compound	space group	case	method	remark	result
NiAs-type PtSn	-	-	DFT-PBEsol	-	near-Fermi-level density of states (DOS, window half-width ≈ 0.2 eV) 0.367 states/eV per atom; average electron speed at the Fermi level 9.877 10⁵ m/s
PtAl3	Cmmm, No. 65	-	DFT-PBE	-	near-Fermi-level density of states (DOS, window half-width ≈ 0.2 eV) 0.338 states/eV per atom
BaTiTe3	P63/mmc, No. 194	-	AM05	-	near-Fermi-level density of states (DOS, window half-width ≈ 0.2 eV) 0.445 states/eV per atom
FeCo3B4	Pm	-	DFT-PBE	-	near-Fermi-level density of states (DOS, window half-width ≈ 0.2 eV) 0.498 states/eV per atom; spin polarization near E_F -46.93 %; maximum site-projected spin moment 1.024 μ_B
Ag3Cu3Sn2	Pmm2, No. 25	+1.5% (001) biaxial strain	DFT (LDA)	-	near-Fermi-level density of states (DOS, window half-width ≈ 0.2 eV) 0.253 states/eV per atom
Sc3PbC	Pm-3m, No. 221	+1.5% (001) biaxial strain	DFT (r2SCAN)	-	near-Fermi-level density of states (DOS, window half-width ≈ 0.2 eV) 0.515 states/eV per atom
WNi	P4/mmm, No. 123	-1.2% (001) biaxial strain	DFT-PBEsol	doubtful: the average over energy may be far from the value at the Fermi level itself, and can even change the other way	near-Fermi-level density of states (DOS, window half-width ≈ 0.2 eV) 0.970 states/eV per atom
Pd4PtGe	P-6m2, No. 187	-	DFT (r2SCAN)	-	near-Fermi-level density of states (DOS, window half-width ≈ 0.2 eV) 0.714 states/eV per atom
LuVMo2	P2/m	-	DFT-PBEsol	-	near-Fermi-level density of states (DOS, window half-width ≈ 0.2 eV) 1.010 states/eV per atom; average electron speed at the Fermi level 3.655 10⁵ m/s
AuCu3-type YSn3	-	under uniaxial strain of -3.6% in the [111] direction, other dimensions fixed	optB88-vdW	doubtful	near-Fermi-level density of states (DOS, window half-width ≈ 0.2 eV) 0.504 states/eV per atom
VGa3	Pm-3n	-	WC	not the ground state	near-Fermi-level density of states (DOS, window half-width ≈ 0.2 eV) 1.154 states/eV per atom; spin polarization near E_F 30.48 %; maximum site-projected spin moment 1.774 μ_B
TaWN2	P3m1, No. 156	-	DFT (LDA)	-	near-Fermi-level density of states (DOS, window half-width ≈ 0.2 eV) 0.757 states/eV per atom; average electron speed at the Fermi level 2.724 10⁵ m/s